With r2SCAN+rVV10, we obtain for Ba₂PbB₆O₁₂ in R3̄c a volume of 13.0 Å³/atom.

Calculations on the (021̄) face of Lu₄Hf₃O₁₂ in P1̄ with r2SCAN yield a surface energy of 1.10 J/m2.

Calculations on Sr₃GaAlP₄ in C2 with r2SCAN+rVV10 yield a density of 3.62 g/cm³, an energy above competing phases of 0 meV/atom and a cohesive energy of 4.11 eV/atom.

Calculations on the (11-3) surface of YNi3Ge2 in C2/m with RPBE yield an adsorption energy of OH by RPBE of -0.79 eV, an adsorption energy of Cl by RPBE of -1.58 eV and an adsorption energy of Cl less that of OH by RPBE of -0.787 eV.

Calculations on Hf₂NbIn in Cmcm with r2SCAN yield a net moment of 0.00 μB/atom.

Calculations on CuIn₂Se₃I in Cm with r2SCAN yield a volume of 29.0 Å³/atom.

Calculations on the (110) face of BWO in Aea2 with r2SCAN yield an ionization energy of 6.43 eV.

Calculations on delafossite-type CuNbN₂ with an optimally tuned hybrid (PBE-based) yield a tuned share of exact exchange at short range of 20.0 % and a spread of the Wannier function that it's tuned on of 1.70 Å².